{"compound": "ordered Cs0.5Rb0.5CdP", "space_group": "P-3m1", "system": "(11-20) surface plane, 6.6 Å film", "method": "HSE06", "mean distance to the nearest neighbour [Å]": 2.793, "distance between the film's outermost nuclei [Å]": 5.399, "shortest distance between two atoms [Å]": 2.401}
{"compound": "AuSn3Te4", "space_group": "R3m", "system": "neutral Te on the Sn site (TeSn) (site 1 of 3), 32-atom cell", "method": "r²SCAN", "density of states within about 0.4 eV of the Fermi level [states/eV per atom]": 0.332}
{"compound": "Mg3Y3Au2Cu", "space_group": "P-62m", "system": "(10-10) surface plane, 19.6 Å film", "method": "HSE06", "remark": "doubtful: it includes the strain energy of another functional's geometry", "surface energy [J/m2]": 1.29}
{"compound": "Cs3Rb2AuBi2", "space_group": "R-3m", "system": "(10-10) surface plane, 5.5 Å film", "method": "r²SCAN", "mean distance to the nearest neighbour [Å]": 3.293, "distance between the film's outermost nuclei [Å]": 7.075, "shortest distance between two atoms [Å]": 2.711}
{"compound": "Sc5Co2In4", "space_group": "Pbam", "system": "(100) surface plane, 3.7 Å film", "method": "HSE06", "net moment [μB/atom]": 0.13}
{"compound": "ordered Ge1.75Si0.25C", "space_group": "P3m1", "system": "neutral Si on the Ge site (SiGe) (site 5 of 7), 36-atom cell", "method": "rev-vdW-DF2", "density of states within about 0.4 eV of the Fermi level [states/eV per atom]": 0.190}
{"compound": "Ti6ZnBi", "space_group": "P-6m2", "system": "Ag substituting for Bi, 1 in 6", "method": "r²SCAN", "substitution energy [eV]": 0.93}
{"compound": "FeNi6", "space_group": "I4/mmm", "system": "(100) surface plane, 3.7 Å film", "method": "r²SCAN", "work function [eV]": 4.16}
{"compound": "Na2TlPO4", "space_group": "I-42m", "method": "HSE06", "energy of formation [eV/atom]": -2.05}
{"compound": "VAl12", "space_group": "Im-3", "method": "r²SCAN", "density of states within about 0.4 eV of the Fermi level [states/eV per atom]": 0.501}
{"compound": "Heusler MnRu2Ga", "system": "In replacing Ga (InGa), 1 in 8", "method": "r²SCAN", "remark": "not the ground state", "substitution energy [eV]": 1.34}
{"compound": "ordered In0.25Ga0.75Te0.5Se0.5", "space_group": "Cm", "method": "MS0", "mean electron mass [m_e]": 0.13}